Compound	Symmetry	Method	Remark	Result
potassium silicide (KSi)	#217	DFT-HSE06	-	calculated band gap 1.74 eV
cobalt metaphosphate (CoP2O6)	#98	DFT-PBE	-	calculated band gap 0.75 eV
SiH2Se	I-4	r2SCAN+D4	-	total magnetic moment per atom 0.00 μB/atom
ZrReP	P-62m	DFT-r2SCAN	-	total magnetic moment per atom 0.00 μB/atom
sodium thulium oxide (NaTmO2)	#166	DFT-r2SCAN	4f moments left out	total magnetic moment per atom 0.00 μB/atom
copper scandium indium sulfide (CuSc2InS4)	#63	DFT-HSE06	-	calculated smallest valence-to-conduction band separation at the same k-point 0.98 eV
ordered EuMg0.5Zn0.5	#225	DFT-PBE	-	shear modulus G 19 GPa; Young's modulus 47 GPa
potassium barium gold antimonide (KBaAu2Sb2)	#164	r2SCAN+rVV10	-	formation enthalpy -0.75 eV/atom